Calculated properties

Mo₂SeS₃ (P3m1, trigonal) ((0001) in-plane biaxial strain of -0.8%) was studied in GFN1-xTB (tight binding) (remark: doubtful: it relaxed to a cell whose proportions differ from the given one's by over 8%), where its m_e* equals 0.83 m_0.
Au₂Sc₂O₃Se₃ (C2, monoclinic) (+0.5% strain applied along the [100] axis) was studied in DFT (PBEsol), where its length of lattice vector a equals 12.15 Å, its b lattice parameter equals 3.945 Å, its c lattice constant equals 8.924 Å, its mass density equals 7.257 g/cm^3, its average nearest-neighbor distance ⟨d_NN⟩ equals 2.133 Å and its shortest Sc nearest-neighbour distance equals 1.946 Å.
Within DFT (PBE), YScIn2N4 (Cm) is found to have a formation energy from the elements of -0.73 eV per atom.
BiNaO₂ (P2₁/m, monoclinic) was studied in DFT (PBE), where its average nearest-neighbor distance ⟨d_NN⟩ equals 2.204 Å, its b lattice parameter equals 3.452 Å, its lattice angle β of the conventional cell equals 113.1 degrees and its shortest interatomic distance involving Bi equals 2.152 Å.
Within DFT (PBE), TiAgAl2 (P4/mmm) (at 3 GPa) is found to have a length of lattice vector a of 4.085 Å, a c lattice constant of 3.797 Å, a mass density of 5.495 g/cm^3, an average nearest-neighbor distance ⟨d_NN⟩ of 2.789 Å, a shortest Ti nearest-neighbour distance of 2.789 Å and a maximum distance from Ti to its first-shell neighbors of 2.889 Å.
Within DFT (PBEsol), CrWO₆ (P2₁, monoclinic) (+1.8% shear, axes [001] and [100]) is found to have a computed direct band gap of 1.254 eV.
Ruddlesden-Popper ZrBa₂O₄ was studied in DFT (PBE), where its formation energy from the elements equals -3.08 eV per atom.
V₂WHfO₈ (P2, monoclinic) was studied in rVV10 (remark: doubtful: it includes the strain energy of another functional's geometry), where its formation energy from the elements equals -2.68 eV per atom.
TiZrHf₂Si₄ (Pm, monoclinic) was studied in PET-OMAD-S (machine-learned potential), where its volume equals 16.4 A^3/atom.
Within TPSS, GaAlO3 (R3m) (remark: doubtful) is found to have a near-Fermi-level density of states (DOS, window half-width ≈ 0.2 eV) of 0.057 states/eV per atom.
Within MS2, AlZr₂HfN₄ (Pmm2, orthorhombic) (remark: doubtful: it includes the strain energy of another functional's geometry) is found to have a formation energy from the elements of -1.62 eV per atom.
Within PBE+U, CoFeCd₃O₆ (R-3c, rhombohedral) is found to have a formation energy from the elements of -1.34 eV per atom.